First-principles data

Calculations on Mg2ZnS3 (Cmc21) with r2SCAN+rVV10 yield a bulk elastic modulus of 67 GPa.
With r²SCAN, we obtain for the (001) surface of Y2Co2Ge2C (C2/m) a DFT-r2SCAN adsorption energy of atomic carbon of 3.601 eV, a r2SCAN-calculated adsorption energy E_ads for CH3 of 0.22 eV and a difference in adsorption energy (C minus CH3) at the r2SCAN level of 3.38 eV.
With r²SCAN, we obtain for the (230) surface plane of MgAg2SiSe3S (Pc) (remark: perhaps lowered by a distortion) a surface energy per unit area of 0.33 J/m².
With HSE06, we obtain for ordered GaSb0.5P0.5 (P-4m2) a heat of formation of -0.31 eV per atom.
Calculations on ReSi (P213) with PBEsol yield a heat of formation of -0.36 eV per atom. In experiments on it, the formation enthalpy is -10.2 kcal/mol (cubic).
Calculations on La2SbN (P21/m) with r²SCAN yield a volume per atom of 27.1 Å3/atom.
With r2SCAN+U, we obtain for Bi7Cu16O32P (C2) a D_calc of 7.74 g/cm^3 and a decomposition energy (negative if stable) of 93 meV atom⁻¹.
With r²SCAN, we obtain for calcium nickel germanide (CaNi2Ge3) (I4/mmm) a bulk elastic modulus of 102 GPa.
With r2SCAN+rVV10, against HSE06's band edges, we obtain for Sb on Te's site in Cd3ZnTe4 (I-42m) an EA − EV of 0.51 eV and a min(ET − EV, EC − ET) for the deepest defect level of 0.51 eV.
With r2SCAN+rVV10, we obtain for the (01-15) surface plane of cadmium tin arsenide (CdSn2As2) (R-3m) a workfunction of 4.24 eV.
With r2SCAN+rVV10, we obtain for ZrVO4 (P2/c) a heat of formation of -3.25 eV per atom.
With r2SCAN+rVV10, we obtain for ordered ZnTe0.5S0.5 (Cm) a magnetization M of 0.00 μB/atom.